Simulation summary

HSE06 run on CoP2U (P4/nmm, No. 129), +3% [001] uniaxial strain, lateral dimensions fixed finished: density of states within about 0.2 eV of the Fermi level = 0.385 states/eV per atom, spin polarisation near the Fermi level = -11.17 %, largest spin moment on one atom = 1.852 μB
PBEsol run on Cu5Rh (P4/mmm, No. 123) finished: density of states within about 0.2 eV of the Fermi level = 0.682 states/eV per atom, energy relative to the C2/m structure = 16.09 meV/atom
r2SCAN run on Cs2CuH4 (I4/mmm, No. 139) finished: density of states within about 0.2 eV of the Fermi level = 0.144 states/eV per atom, spin polarisation near the Fermi level = 19.96 %, largest spin moment on one atom = 0.272 μB
LDA run on GeV2C2Sn (I-4m2) finished: density of states within about 0.2 eV of the Fermi level = 0.743 states/eV per atom, spin polarisation near the Fermi level = 67.18 %, largest spin moment on one atom = 1.754 μB
LDA run on Ca2CuGe2 (C2/m, No. 12) finished: density of states within about 0.2 eV of the Fermi level = 0.321 states/eV per atom
PBEsol run on MnPdPtSn (F-43m, No. 216), P = 4 GPa finished: density of states within about 0.2 eV of the Fermi level = 0.473 states/eV per atom, mean Fermi velocity = 6.313 10⁵ m/s, spin polarisation near the Fermi level = -20.35 %, largest spin moment on one atom = 3.771 μB
PBEsol+U run on CGd2 (R-3m, No. 166), uniaxial strain ∥ [0001]: -2% finished: density of states within about 0.2 eV of the Fermi level = 0.569 states/eV per atom, mean Fermi velocity = 3.152 10⁵ m/s, spin polarisation near the Fermi level = -8.27 %, largest spin moment on one atom = 7.068 μB
optB88-vdW run on 1T-NbTe2, -2.4% [11-20] uniaxial strain, lateral dimensions fixed finished: density of states within about 0.2 eV of the Fermi level = 0.693 states/eV per atom, mean Fermi velocity = 4.146 10⁵ m/s, energy relative to the unstrained cell = 5.143 meV/atom, uniaxial stress, positive in tension = -2.474 GPa